First-principles data

PET-OMat-S (machine-learned potential) run on TaZr2TiN4 (Pmm2) finished: Voigt–Reuss–Hill shear modulus = 120.8 GPa, Young's modulus (Voigt–Reuss–Hill average) = 314.8 GPa, Poisson's ratio (Voigt–Reuss–Hill average) = 0.303, isotropic aggregate V_P = 7.018 km/s, polycrystalline transverse sound velocity = 3.730 km/s, Debye temperature from elastic constants = 555.1 K
MACE-MPA-0 (machine-learned potential) run on intermetallic Rh4Ni2AlIn5 (I4/mmm, No. 139) finished: Voigt–Reuss–Hill shear modulus = 45.49 GPa, Young's modulus (Voigt–Reuss–Hill average) = 123.1 GPa, C11 = 218.5 GPa, C12 = 76.39 GPa, C13 = 125.7 GPa, C33 = 161.1 GPa
MACE-MPA-0 (machine-learned potential) run on Ga2SeTe2 (Imm2) finished: Voigt–Reuss–Hill shear modulus = 16.65 GPa, Young's modulus (Voigt–Reuss–Hill average) = 41.41 GPa, Poisson's ratio (Voigt–Reuss–Hill average) = 0.244, isotropic aggregate V_P = 3.099 km/s, polycrystalline transverse sound velocity = 1.804 km/s, Debye temperature from elastic constants = 190.2 K
PET-OMAD-S (machine-learned potential) run on Zn3HgTe3S (Cm, No. 8) finished: Voigt–Reuss–Hill shear modulus = 20.48 GPa, Young's modulus (Voigt–Reuss–Hill average) = 54.07 GPa, highest Gamma-point phonon wavenumber of the calculated cell = 265.2 cm-1, energy relative to the composition-weighted average of HgZn3S4 and HgZn3Te4 in their Cm forms = 36.48 meV atom⁻¹, Poisson's ratio (Voigt–Reuss–Hill average) = 0.320, isotropic aggregate V_P = 3.532 km/s
PET-OMat-S (machine-learned potential) run on manganese cadmium nitride (Mn3CdN) (Pm-3m, No. 221) (remark: not the ground state) finished: Voigt–Reuss–Hill shear modulus = 30.77 GPa, Young's modulus (Voigt–Reuss–Hill average) = 84.44 GPa, C11 = 135.3 GPa, C12 = 97.55 GPa, C44 = 42.65 GPa, Poisson's ratio (Voigt–Reuss–Hill average) = 0.372
BEEF-vdW run on WAs2 (P-6m2) finished: Voigt–Reuss–Hill shear modulus = 51.97 GPa, Young's modulus (Voigt–Reuss–Hill average) = 133.2 GPa, C11 = 146.4 GPa, C12 = 56.74 GPa, C13 = 70.90 GPa, C33 = 266.5 GPa
Stillinger-Weber (force field) run on Hg3Se2Te (P3m1, No. 156) finished: Voigt–Reuss–Hill shear modulus = 16.52 GPa, Young's modulus (Voigt–Reuss–Hill average) = 44.40 GPa, C11 = 69.67 GPa, C12 = 37.33 GPa, C13 = 34.39 GPa, C33 = 75.52 GPa
DFT (PBEsol) run on rubidium silver gold selenide (Rb2AgAuSe2) (P-6m2, No. 187) finished: Voigt–Reuss–Hill shear modulus = 16.15 GPa, Young's modulus (Voigt–Reuss–Hill average) = 41.93 GPa, C11 = 82.63 GPa, C12 = 50.55 GPa, C13 = 13.10 GPa, C33 = 37.09 GPa
SevenNet-0 (machine-learned potential) run on BeHgCdS3 (Imm2) finished: Voigt–Reuss–Hill shear modulus = 20.53 GPa, Young's modulus (Voigt–Reuss–Hill average) = 55.37 GPa, Poisson's ratio (Voigt–Reuss–Hill average) = 0.349, isotropic aggregate V_P = 4.093 km/s, polycrystalline transverse sound velocity = 1.973 km/s, Debye temperature from elastic constants = 235.8 K
PET-OMat-S (machine-learned potential) run on zirconium molybdenum boride (ZrMo3B4) (Pmm2, No. 25) finished: Voigt–Reuss–Hill shear modulus = 161.3 GPa, Young's modulus (Voigt–Reuss–Hill average) = 398.2 GPa, Poisson's ratio (Voigt–Reuss–Hill average) = 0.234, isotropic aggregate V_P = 7.676 km/s, polycrystalline transverse sound velocity = 4.522 km/s, Debye temperature from elastic constants = 668.6 K
DFT (PBEsol) run on LuRb3BrCl5 (P1, No. 1) finished: Voigt–Reuss–Hill shear modulus = 5.19 GPa, Young's modulus (Voigt–Reuss–Hill average) = 13.82 GPa, highest Gamma-point phonon wavenumber of the calculated cell = 263.5 cm-1, energy relative to the composition-weighted average of Rb3LuCl6 and Rb3LuBr6 in their R-3 forms = -1.535 meV atom⁻¹, Poisson's ratio (Voigt–Reuss–Hill average) = 0.331, isotropic aggregate V_P = 2.486 km/s
PET-MAD-S 1.6 (machine-learned potential) run on barium silver gold antimonide (Ba2AgAuSb2) (Pc, No. 7) finished: Voigt–Reuss–Hill shear modulus = 26.06 GPa, Young's modulus (Voigt–Reuss–Hill average) = 65.72 GPa, highest Gamma-point phonon wavenumber of the calculated cell = 155.7 cm-1, energy relative to the composition-weighted average of BaAgSb and BaAuSb in their I41md forms = 1.758 meV atom⁻¹, Poisson's ratio (Voigt–Reuss–Hill average) = 0.261, isotropic aggregate V_P = 3.351 km/s
PET-OMat-S (machine-learned potential) run on HgCuAgSiSe4 (I-4, No. 82) finished: Voigt–Reuss–Hill shear modulus = 18.83 GPa, Young's modulus (Voigt–Reuss–Hill average) = 50.46 GPa, C11 = 69.26 GPa, C12 = 45.35 GPa, C13 = 44.49 GPa, C33 = 65.42 GPa
MACE-MPA-0 (machine-learned potential) run on intermetallic Ag2CuRu (P4mm, No. 99) finished: Voigt–Reuss–Hill shear modulus = 40.87 GPa, Young's modulus (Voigt–Reuss–Hill average) = 110.0 GPa, C11 = 199.6 GPa, C12 = 74.26 GPa, C13 = 98.72 GPa, C33 = 137.4 GPa
DFT (PBEsol) run on BaPtF6 (R-3m) finished: Voigt–Reuss–Hill shear modulus = 22.50 GPa, Young's modulus (Voigt–Reuss–Hill average) = 59.25 GPa, C11 = 77.54 GPa, C12 = 38.54 GPa, C13 = 35.09 GPa
GFN1-xTB (tight binding) run on Ga3VO7 (R3m) finished: Voigt–Reuss–Hill shear modulus = 24.63 GPa, Young's modulus (Voigt–Reuss–Hill average) = 68.56 GPa, C11 = 167.3 GPa, C12 = 81.11 GPa, C13 = 70.77 GPa, C33 = 172.4 GPa
PET-OMat-S (machine-learned potential) run on intermetallic Mo4CuPt3 (Amm2, No. 38) finished: Voigt–Reuss–Hill shear modulus = 111.6 GPa, Young's modulus (Voigt–Reuss–Hill average) = 290.8 GPa, Poisson's ratio (Voigt–Reuss–Hill average) = 0.303, isotropic aggregate V_P = 5.262 km/s, polycrystalline transverse sound velocity = 2.797 km/s, Debye temperature from elastic constants = 377.1 K
DFT (PBEsol) run on barium cadmium oxide (Ba2CdO3) (P-3m1, No. 164) finished: Voigt–Reuss–Hill shear modulus = 15.96 GPa, Young's modulus (Voigt–Reuss–Hill average) = 45.26 GPa, Poisson's ratio (Voigt–Reuss–Hill average) = 0.417, isotropic aggregate V_P = 4.066 km/s, polycrystalline transverse sound velocity = 1.530 km/s, Debye temperature from elastic constants = 198.5 K
PET-OMAD-S (machine-learned potential) run on scandium cadmium aluminum oxide (ScCdAlO4) (R3m, No. 160) finished: Voigt–Reuss–Hill shear modulus = 37.94 GPa, Young's modulus (Voigt–Reuss–Hill average) = 105.7 GPa, C11 = 223.9 GPa, C12 = 119.3 GPa, C13 = 129.7 GPa, C33 = 295.4 GPa
rVV10 run on Ca2Ge4As3P (Pm, No. 6) finished: Voigt–Reuss–Hill shear modulus = 32.03 GPa, Young's modulus (Voigt–Reuss–Hill average) = 77.62 GPa, highest Gamma-point phonon wavenumber of the calculated cell = 261.6 cm-1, energy relative to the composition-weighted average of CaGe2P2 and CaGe2As2 in their R-3m forms = 3.134 meV atom⁻¹, Poisson's ratio (Voigt–Reuss–Hill average) = 0.212
HSE12s run on barium phosphide (Ba2P) (Pnnm, No. 58) finished: Voigt–Reuss–Hill shear modulus = 10.18 GPa, Young's modulus (Voigt–Reuss–Hill average) = 26.83 GPa, Poisson's ratio (Voigt–Reuss–Hill average) = 0.318, isotropic aggregate V_P = 3.227 km/s, polycrystalline transverse sound velocity = 1.667 km/s, Debye temperature from elastic constants = 154.9 K
PET-OMat-S (machine-learned potential) run on AgCuB2Se4 (P-1, No. 2) finished: Voigt–Reuss–Hill shear modulus = 16.21 GPa, Young's modulus (Voigt–Reuss–Hill average) = 40.83 GPa, highest Gamma-point phonon wavenumber of the calculated cell = 966.1 cm-1, Poisson's ratio (Voigt–Reuss–Hill average) = 0.260, isotropic aggregate V_P = 3.105 km/s, polycrystalline transverse sound velocity = 1.769 km/s
PET-OMAD-S (machine-learned potential) run on intermetallic La2PtPb3 (Imm2, No. 44) finished: Voigt–Reuss–Hill shear modulus = 11.85 GPa, Young's modulus (Voigt–Reuss–Hill average) = 32.80 GPa, Poisson's ratio (Voigt–Reuss–Hill average) = 0.384, isotropic aggregate V_P = 2.482 km/s, polycrystalline transverse sound velocity = 1.078 km/s, Debye temperature from elastic constants = 117.0 K
EAM (force field) run on intermetallic CoFe2Cu2 (P2/m, No. 10) finished: Voigt–Reuss–Hill shear modulus = 41.25 GPa, Young's modulus (Voigt–Reuss–Hill average) = 111.9 GPa, highest Gamma-point phonon wavenumber of the calculated cell = 284.4 cm-1, Poisson's ratio (Voigt–Reuss–Hill average) = 0.356, isotropic aggregate V_P = 4.684 km/s, polycrystalline transverse sound velocity = 2.216 km/s
MACE-MPA-0+D3(BJ) (machine-learned potential) run on strontium calcium antimonide (SrCaSb) (I4/mmm, No. 139) finished: Voigt–Reuss–Hill shear modulus = 25.46 GPa, Young's modulus (Voigt–Reuss–Hill average) = 61.58 GPa, C11 = 63.54 GPa, C12 = 21.24 GPa, C13 = 16.01 GPa, C33 = 85.80 GPa
MACE-MPA-0 (machine-learned potential) run on Hf3SnH (Pm-3m) finished: Voigt–Reuss–Hill shear modulus = 49.05 GPa, Young's modulus (Voigt–Reuss–Hill average) = 132.4 GPa, C11 = 180.8 GPa, C12 = 129.3 GPa, C44 = 75.36 GPa, Poisson's ratio (Voigt–Reuss–Hill average) = 0.349
DFT (PBEsol) run on NaLi2LaBi2 (P-3m1) finished: Voigt–Reuss–Hill shear modulus = 29.64 GPa, Young's modulus (Voigt–Reuss–Hill average) = 70.34 GPa, C11 = 82.68 GPa, C12 = 15.51 GPa, C13 = 19.67 GPa
PET-OMat-S (machine-learned potential) run on sodium lithium cerium sulfide (NaLi2Ce3S6) (C2/m, No. 12) finished: Voigt–Reuss–Hill shear modulus = 21.53 GPa, Young's modulus (Voigt–Reuss–Hill average) = 53.66 GPa, highest Gamma-point phonon wavenumber of the calculated cell = 250.9 cm-1, energy relative to the composition-weighted average of NaCeS2 and LiCeS2 in their R-3m forms = 8.122 meV atom⁻¹, Poisson's ratio (Voigt–Reuss–Hill average) = 0.246, isotropic aggregate V_P = 4.066 km/s
PET-OMat-S (machine-learned potential) run on strontium hafnium sulfide (Sr2HfS4) (Pbam, No. 55) finished: Voigt–Reuss–Hill shear modulus = 26.46 GPa, Young's modulus (Voigt–Reuss–Hill average) = 67.89 GPa, Poisson's ratio (Voigt–Reuss–Hill average) = 0.283, isotropic aggregate V_P = 4.390 km/s, polycrystalline transverse sound velocity = 2.417 km/s, Debye temperature from elastic constants = 273.4 K
r2SCAN meta-GGA run on Cd2Hg2SSe2Te (Amm2) finished: Voigt–Reuss–Hill shear modulus = 14.19 GPa, Young's modulus (Voigt–Reuss–Hill average) = 38.80 GPa, Poisson's ratio (Voigt–Reuss–Hill average) = 0.367, isotropic aggregate V_P = 3.203 km/s, polycrystalline transverse sound velocity = 1.469 km/s, Debye temperature from elastic constants = 159.0 K
PET-OMat-S (machine-learned potential) run on titanium nickel silicide (TiNi2Si) (P63/mmc, No. 194) finished: Voigt–Reuss–Hill shear modulus = 94.69 GPa, Young's modulus (Voigt–Reuss–Hill average) = 242.8 GPa, C11 = 335.5 GPa, C12 = 142.8 GPa, C13 = 103.2 GPa, C33 = 306.8 GPa
DFT (PBEsol) run on Au2MgSiTe4 (I-42m, No. 121) finished: Voigt–Reuss–Hill shear modulus = 14.64 GPa, Young's modulus (Voigt–Reuss–Hill average) = 40.15 GPa, C11 = 64.89 GPa, C12 = 49.84 GPa, C13 = 44.85 GPa, C33 = 59.97 GPa